Simulation summary

Si<sub>2</sub>H<sub>6</sub> adsorbed on the clean Cu(111) surface, associative (non-dissociative) adsorption at 1.14 nm⁻² by RPBE (remark: partly dissociated, with a bond stretched by over 18%; at best metastable, as a reacted form is lower in r2SCAN+rVV10) => closest bonding distance of adsorbate Si to surface Cu 2.39 Å